crystal, system, functional, remark, transition level above valence band of amorphous In3GaZn2O8 (+1/-1) [eV], transition level below conduction band of amorphous In3GaZn2O8 (+1/-1) [eV], transition level above valence band of amorphous HfO2 (+1/-1) [eV], transition level below conduction band of amorphous HfO2 (+1/-1) [eV]
interstitial hydrogen near the interface between amorphous HfO2 and the underlying amorphous In3GaZn2O8, "a-HfO2 side, 5.6 Å from interface 2, nearest neighbors 1 Hf and 1 O (q = +1), 2 Hf (q = -1)", DFT-HSE06, one site in one model; one charge is only metastable; this method missed its lab check, 3.41, -1.14, 3.32, 2.24